## a-SiO$_2$ carrying 1.4 free OH nm⁻², ligand transfer O* + PCl3 → O-PCl2* + Cl*, which hands Cl to a top Si atom (originally bonded to 4 O), A = 1.45 nm² per surface cell
transition-state theory on ωB97M-V//r²SCAN+rVV10 with a CCSD(T) cluster correction results
remark: not checked against measurements; one patch of a glass that a learned potential made; the site is in a strained three-membered ring; the surface is metastable, as it has a lower form
log10 of the rate of passing over the activation barrier in s⁻¹ per available site, gas reactant at 1 Torr, 150 °C: -14.4
log10 of the rate of passing over the activation barrier in s⁻¹ per available site, gas reactant at 1 Torr, 250 °C: -11.5
log10 of the rate of passing over the activation barrier in s⁻¹ per available site, gas reactant at 1 Torr, 350 °C: -9.6
log10 of the first-order rate constant in s⁻¹ for reaction of the adsorbed reactant at 150 °C: -8.6
log10 of the first-order rate constant in s⁻¹ for reaction of the adsorbed reactant at 250 °C: -4.7
log10 of the first-order rate constant in s⁻¹ for reaction of the adsorbed reactant at 350 °C: -2.1

## gaseous S2F10, name: disulfur decafluoride
ωB97M-V//ωB97X-D3(BJ) results
remark: not checked against measurements
vertical electron affinity (VEA): 1.31 eV
anion vertical electron detachment energy (VEDE): 4.85 eV

## the gas-phase dissociative ionization e⁻ + Ti(vinyl)Cl3 → Ti(vinyl)Cl2 + Cl⁺ + 2 e⁻
r²SCAN-D4//ωB97X-D3(BJ) results
remark: not checked against measurements
reaction threshold energy from thermochemistry at 0 K: 17.29 eV

## orthorhombic (oIII, Pca2_1) ZrO$_2$ with 3.12% of its oxygen sites left vacant without charge compensation, fully relaxed (zero stress), Zr$_{32}$O$_{62}$ supercell, single ferroelectric domain, Voigt axes 1 ∥ long lattice vector and 3 ∥ P counted from fluorite
DFT-LDA results
remark: not checked against measurements
stiffness matrix element C11: 392 GPa
stiffness matrix element C22: 373 GPa
stiffness matrix element C33: 326 GPa
stiffness matrix element C23: 123 GPa
stiffness matrix element C13: 125 GPa
stiffness matrix element C12: 167 GPa

## (111) surface of SrF$_2$, ligand transfer F* + Al(CH3)3 → CH3* + AlF(CH3)2, which hands CH3 to a top Sr atom (originally bonded to 7 F), A = 1.29 nm² per surface cell
r²SCAN+rVV10 results
change in zero-point energy on adsorption, before reaction: 0.09 eV

## the gas-phase ion-pair formation e⁻ + BHFCl → BHF⁺ + Cl⁻ + e⁻
PBE0-D3(BJ)//ωB97X-D3(BJ) results
remark: not checked against measurements
reaction threshold energy from thermochemistry at 0 K: 9.84 eV

## Ca and Hf co-doped wurtzite AlN (25% and 25% of cation sites, respectively), fully relaxed, single Al$_{24}$Ca$_{12}$Hf$_{12}$N$_{48}$ SQS
r2SCAN meta-GGA results
static dielectric constant perpendicular to c at fixed strain: 10.38
ε$_{zz}$ (static, z ∥ c) at constant strain: 13.94

## P + Ir system (two neutral atoms in free space), lowest of the calculated electronic states
scalar-relativistic r²SCAN results
excitation energy from the lowest to the next electron configuration found at 1.1 Å: 0.65 eV
excitation energy from the lowest to the next electron configuration found at 1.2 Å: 0.55 eV
excitation energy from the lowest to the next electron configuration found at 1.8 Å: 0.81 eV
excitation energy from the lowest to the next electron configuration found at 2 Å: 0.26 eV